Simulation summary

Q: What does PBEsol on HSE06 geometries give for a hafnium–tin defect pair (Hf$_\text{Si}$–Sn$_\text{Si}$) in alpha-quartz silica (charge +1, spin 1/2, about C1 symmetry, nucleus: Si with 4 O at 1.59 to 1.63 Å, 3.71 Å from the atom with the most spin, mean of 2 alike)?
A: The Voronoi spin population of the atom is 0.000 electrons.

Task: estimate the DFT-PBEsol result for in-plane N diffusion in the Σ5 (210)/[001] symmetric tilt GB of BCC Mo (remark: the same calculation in r2SCAN missed its lab check).
Answer: E$_{a}$ along [1-20], with any defect formation energy included 1.71 eV

Q: What does r²SCAN on HSE06 geometries give for Bi on Zn's site in wurtzite ZnO (space group P63mc) (charge +2, spin 1/2, about C3v symmetry, nucleus: O with 3 Zn at 2.06 to 2.07 Å and 1 Bi at 2.11 Å, 3.38 Å from the atom with the most spin)?
A: The oxygen-17 quadrupole coupling constant (QCC) is -3.78 MHz and the Voronoi spin population of the atom is 0.147 electrons.

Task: estimate the transition-state theory with Eckart tunneling on ωB97M-V//ωB97X-D3(BJ) result for the gas-phase reaction Hf(MeCp)2(CH3)2 + cyclo[NHSiH2NHSiH2] → Hf(NHSiH2NHSiH2CH3)(MeCp)2(CH3) (second reactant: a molecular model of a silazane ring of two Si; surface modeled: silicon nitride) (remark: not checked against measurements; a structure keeps a stray imaginary mode).
Answer: log₁₀ of the second-order rate constant (cm³ molecule⁻¹ s⁻¹) in the infinite-pressure limit at 100 °C -24.6, log₁₀ of the second-order rate constant (cm³ molecule⁻¹ s⁻¹) in the infinite-pressure limit at 200 °C -23.1, log₁₀ of the second-order rate constant (cm³ molecule⁻¹ s⁻¹) in the infinite-pressure limit at 300 °C -22.1 and log₁₀ of the second-order rate constant (cm³ molecule⁻¹ s⁻¹) in the infinite-pressure limit at 400 °C -21.4

Q: What does HSE06 on r²SCAN geometries give for an O atom (bonded to 3 In and 1 Ga; 2.71 Å from the defect) at an O vacancy holding two H (charge 0; as two H on metals; the missing O was bonded to 3 In and 1 Ga; nearest metals In at 2.1 Å, Ga at 2.2 Å, In at 2.3 Å, In at 2.4 Å and In at 3.3 Å) in a-InGaO (In:Ga = 3:1) (remark: such values missed their lab check; a learned potential made the glass)?
A: The ¹⁷O C_Q is 1.91 MHz.

Q: What does HSE06 ΔSCF on r²SCAN geometries give for an In atom (neighbours O at 2.18, 2.19, 2.19, 2.21 and 2.23 Å; H at 1.96 Å; nearest metal In at 3.05 Å; 1.96 Å from the defect) at interstitial H (charge -1; as H on metal; nearest metals In at 2.0 Å, In at 2.0 Å, Zn at 2.6 Å, Zn at 3.0 Å and Ga at 3.2 Å) in amorphous phase of In-Ga-Zn-O with 5:1:3 cation stoichiometry (remark: not checked against measurements; a learned potential made the glass; usually not the lowest form at this charge; without the cell's charged background, about 0.2 eV higher per unit of positive charge)?
A: The In 3d chemical shift in binding energy, referenced to the average of all In sites in the defect-free film is 0.08 eV.

Q: What does RPBE//rev-vdW-DF2 give for the reaction CHCNH2* → CHCNH* + H* on Al/Cu-terminated η2-CuAl(001) (axes b < c < a) (remark: not checked against measurements)?
A: The ΔE$_{rxn}$ (species adsorbed separately) is 0.15 eV.

Task: estimate the r²SCAN+rVV10//rev-vdW-DF2 result for Ir(C2H4)2Cp adsorbed on Ir(111) precovered with 5.6 NH per nm² (1.61 nm² cell) (remark: the same calculation in rev-vdW-DF2 missed its lab check on clean surfaces; the search may have missed a lower arrangement of the layer).
Answer: formation energy (against Ir(C2H4)2Cp(g)) -1.12 eV

Task: estimate the PBEsol + non-self-consistent spin-orbit coupling on rescaled r²SCAN geometries result for a freestanding 1.17 nm (001) film of tantalum arsenide (space group I4$_{1}$md) (8 atomic layers thick, inequivalent surfaces, Ta-terminated top covered by an ordered oxygen overlayer at 8.4 atoms nm⁻²).
Answer: DOS(E$_{F}$) normalised by the number of atoms in the conductor 0.298 states/(eV atom)

Task: estimate the r²SCAN+rVV10 result for a free-standing (-111) slab of monoclinic (P21/c) Hf$_{0.5}$Zr$_{0.5}$O$_{2}$ with 6 cation layers (Hf and Zr in alternate planes, 2×1 cell, bare, doped with 1 Si for Hf per 88 Å² cell, dopants in the middle layers) (remark: not checked against measurements; the k-mesh can miss a band edge).
Answer: ionization potential (IP) at the face with the higher vacuum level 6.83 eV, ionization energy of the surface with the lower vacuum level 6.63 eV, depth of the conduction band minimum below the higher of the two surface vacuum levels 3.06 eV, χ (surface with lower E$_{vac}$) 2.86 eV and calculated E$_{gap}$ (counting any surface states) 3.77 eV

Q: What does r²SCAN ΔSCF on r²SCAN+rVV10 geometries give for an O atom (in C6O5W; bonded to C; 5.1 Å above the adsorbate-free surface's top heavy atom; one of 2 alike) of reacted W(CO)6 (split into C6O5W (on Ga and N) and O (on Ga)) on pristine GaN(10-10) (adsorbate coverage of 1.01 per nm²) (remark: its lab check passed, but had no case like this; other products may be lower)?
A: The O 1s binding energy (referenced to the vacuum level of the adsorbate-free surface, calibrated to one measured line) is 537.94 eV.

Q: What does HSE06 on r²SCAN geometries give for a Ga atom (neighbours O at 1.83, 1.90, 2.12 and 2.23 Å; H at 1.58 Å; nearest metal Ga at 2.86 Å; 1.58 Å from the defect) at an O vacancy holding one H (charge +1; as H on metal; the missing O was bonded to 3 Ga; nearest metals Ga at 2.0 Å, Ga at 2.1 Å, Ga at 2.2 Å, In at 3.5 Å and In at 3.7 Å) in a-InGaO (In:Ga = 1:5) (remark: such values missed their lab check; a learned potential made the glass)?
A: The C_Q (e²qQ/h) of ⁷¹Ga is 32.1 MHz and the asymmetry η$_{Q}$ of the quadrupole coupling tensor is 0.23.

Task: estimate the rev-vdW-DF2//r²SCAN+rVV10 result for the reaction O-H* + (O)2Si(OEt)2* → (O)3Si(OEt)* + EtOH (later ligand exchange; following O-H* + Si(OEt)4 → O-Si(OEt)3* + EtOH and then O-H* + O-Si(OEt)3* → (O)2Si(OEt)2* + EtOH; the grafted Si is bonded to two O of the surface) on hydroxylated α-Al$_{2}$O$_{3}$(0001) with 15.3 bridging OH per nm² (1.37 nm² supercell) (remark: not checked against measurements).
Answer: ΔE$_{rxn}$ (to separated products) 0.97 eV, ΔE$_{r}$ (to separated products, best site found) 0.90 eV, energy of reaction to the adsorbed products, without desorption 0.53 eV and ΔE$_{des}$ (gaseous product) 0.44 eV

Q: What does r²SCAN+rVV10 give for a vacuum-separated Hf$_{0.5}$Zr$_{0.5}$O$_{2}$ (100) slab containing 6 cation planes and constructed from the non-centrosymmetric orthorhombic structure (space group Pca2_1) (polar axis c, Hf and Zr in alternate planes, 1×2 cell, bare, doped with 1 N for O and 1 F for O per 51 Å² cell, dopants in the middle layers) (remark: not checked against measurements; the doped film is only metastable)?
A: The mean number of cations bound to F is 3, the average F bond length is 2.270 Å, the average Bader charge of F is -0.82 e, the mean number of cations bound to N is 4, the average N bond length is 2.120 Å and the average Bader charge of N is -1.66 e.

Task: estimate the r²SCAN ΔSCF on r²SCAN+rVV10 geometries result for a surface Hf atom (bonded to 5 O, and to 2 F of the adsorbate; 0.8 Å below the adsorbate-free surface's top heavy atom) beside intact adsorbed WF6 on bare m-HfO$_{2}$(001) surface (adsorbate coverage of 0.95 per nm²) (remark: its lab check passed, but had no case like this; the surface is metastable, as it has a lower form; its calibration, in a metal, may not carry over; at best metastable, as a reacted form is lower; a bond of the surface opens; less sure for a transition metal in a compound).
Answer: Hf 4f7/2 binding energy (referenced to the vacuum level of the adsorbate-free surface, calibrated to one measured line) 22.39 eV

Task: estimate the DFT (r2SCAN) result for a Zn atom (neighbours O at 1.90 and 1.99 Å; H at 1.69 Å; nearest metal In at 2.77 Å; 1.69 Å from the defect) at an O vacancy holding one H (charge 0; as H on metal; the missing O was bonded to 2 In and 1 Zn; nearest metals Zn at 1.8 Å, In at 2.2 Å, In at 2.3 Å, Zn at 2.9 Å and Ga at 3.5 Å) in amorphous In-Ga-Zn oxide (In:Ga:Zn = 2:1:2) (remark: not checked against measurements; a learned potential made the glass; it may ionize in a larger cell; the isotropic part lacks core polarization; this form is never the stable one in HSE06).
Answer: isotropic ⁶⁷Zn hyperfine coupling constant 244 MHz, smallest-magnitude ⁶⁷Zn A-tensor principal component 232 MHz, intermediate-magnitude principal value of the ⁶⁷Zn hyperfine tensor 234 MHz and ⁶⁷Zn hyperfine coupling A$_{zz}$ (largest-magnitude principal value) 267 MHz